Simulation summary

Task: estimate the HSE06-D3(BJ)//r²SCAN+rVV10 result for HfCl4 adsorbed on a full inhibitor layer of aniline (bound by aniline + OH* → C6H6N* + H2O; 4.6 per nm²), less one molecule per cell, on hydroxylated monoclinic HfO2(-111), with 2.3 terminal OH and 2.3 bridging OH per nm² (1.31 nm² cell) (remark: not checked against measurements).
Answer: E_ads of the molecule (negative = bound) -0.79 eV

Q: What does rev-vdW-DF2//r²SCAN+rVV10 give for dicobalt hexacarbonyl tert-butylacetylene adsorbed on a full inhibitor layer of aniline (bound by aniline → C6H6N* + ½ H2; 4.5 per nm²) on pristine (100) surface of TiN (lateral cell area: 1.78 nm²) (remark: not checked against measurements)?
A: The E_ads of the molecule (negative = bound) is -0.54 eV.

Task: estimate the r²SCAN+rVV10 result for bis(cyclopentadienyl)dimethylhafnium adsorbed on a full inhibitor layer of (dimethylamino)trimethylsilane (bound by SiMe3(NMe2) → SiC5H14N* + ½ H2; 1.9 per nm²) on bare Ru(0001) surface (lateral cell area: 1.57 nm²) (remark: not checked against measurements).
Answer: E_ads of the molecule (negative = bound) -0.63 eV

Task: estimate the r²SCAN+rVV10 result for tris(acetylacetonato)iridium adsorbed on NH2/NH-terminated amorphous Si3N4 (4.3 NH2/nm², 4.3 NH/nm²) (lateral cell area: 2.33 nm²) (remark: not checked against measurements; one patch of a glass that a learned potential made; the slab has a lower form).
Answer: E_ads of the molecule (negative = bound) -1.07 eV

Task: estimate the r²SCAN+rVV10 result for MoCl5 adsorbed on a full inhibitor layer of bis(dimethylamino)dimethylsilane (bound by SiMe2(NMe2)2 → SiC4H12N* + C2H6N*; 1.3 per nm²) on bare cubic TaN(100), distorted (1.54 nm² cell) (remark: not checked against measurements; its electronic state is in doubt; the ideal slab's distortion is peculiar to this cell).
Answer: E_ads of the molecule (negative = bound) -6.14 eV

Task: estimate the rev-vdW-DF2//r²SCAN+rVV10 result for bis(ethylcyclopentadienyl)ruthenium adsorbed on a full inhibitor layer of (dimethylamino)dimethyl(octyl)silane (bound by SiMe2(nOct)(NMe2) → SiC12H28N* + ½ H2; 1.3 per nm²), less one molecule per cell, on bare Cu(111) surface (lateral cell area: 1.48 nm²) (remark: not checked against measurements).
Answer: E_ads of the molecule (negative = bound) -1.20 eV

Q: What does HSE06-D3(BJ)//r²SCAN+rVV10 give for MoO2Cl2 adsorbed on a full inhibitor layer of ethanol (bound by EtOH + OH* → C2H5O* + H2O; 3.4 per nm²), less one molecule per cell, on OH-terminated a-MoO3 (4.1 OH/nm²) as a model for molybdenum native oxide (lateral cell area: 1.46 nm²) (remark: not checked against measurements; one patch of a glass that a learned potential made)?
A: The E_ads of the molecule (negative = bound) is -0.72 eV.

Q: What does HSE06-D3(BJ)//r²SCAN+rVV10 give for MoCl5 adsorbed on Cl-covered α-cristobalite SiO2(101) (Cl coverage 4.9 nm⁻²) (lateral cell area: 1.63 nm²) (remark: not checked against measurements)?
A: The E_ads of the molecule (negative = bound) is -0.54 eV.

Task: estimate the r²SCAN+rVV10 result for (cyclopentadienyl)trimethoxohafnium adsorbed on disordered RuO2 layer on Ru(0001), with 3.8 OH per nm² (a model of ruthenium's native oxide) (1.57 nm² cell) (remark: not checked against measurements; includes a change of the surface's moments; includes a rearrangement of the surface; one patch of a glass that a learned potential made).
Answer: E_ads of the molecule (negative = bound) -2.64 eV

Task: estimate the r²SCAN+rVV10 result for H2 adsorbed on a full inhibitor layer of (dimethylamino)dimethyl(octyl)silane (bound by SiMe2(nOct)(NMe2) + H* → SiC10H23* + C2H7N; 2.7 per nm²) on amorphous Al2O3 with 7.2 OH/nm² (lateral cell area: 1.11 nm²) (remark: this method missed its lab check on layers' densities and losses; includes a surface proton's move; one patch of a glass that a learned potential made; the slab has a lower form).
Answer: E_ads of the molecule (negative = bound) -0.16 eV

Q: What does r²SCAN+rVV10 give for tetrakis(dimethylamido)hafnium adsorbed on bare Rh(111) surface (lateral cell area: 0.99 nm²) (remark: crowded by its periodic images; r2SCAN+rVV10's magnetism here may be an artefact)?
A: The E_ads of the molecule (negative = bound) is -4.06 eV.

Task: estimate the ωB97M-V//r²SCAN+rVV10 result for MoOCl4 adsorbed on amorphous InGaZnO4 with 6.9 OH/nm² (lateral cell area: 1.16 nm²) (remark: not checked against measurements; includes a rearrangement of the surface; one patch of a glass that a learned potential made; the adsorbed molecule has a nearly broken bond; the slab has a lower form).
Answer: E_ads of the molecule (negative = bound) -2.69 eV